Computed values

| Crystal | System | Functional | Remark | C_Q(¹⁷O) [MHz] |
|---|---|---|---|---|
| InGaZnO4 with an amorphous structure | O atom (bonded to 2 In and 2 Ga; 3.65 Å from the defect) at an O vacancy (charge +2; the missing O was bonded to 3 In and 1 Ga; nearest metals In at 2.1 Å, Ga at 2.3 Å, In at 2.5 Å, In at 3.0 Å and Ga at 3.3 Å) | HSE06 on r2SCAN geometries | such values missed their lab check; a learned potential made the glass; includes a lasting rearrangement of the glass; the sign means little, as η is near 1 | 1.01 |